K3VSi2O7 (space group No. 63) by r²SCAN+U shifted to the HSE06 gap => index of refraction for a-polarized light (589 nm) 1.70, index of refraction for b-polarized light (589 nm) 1.66, RI at 589 nm (along c) 1.67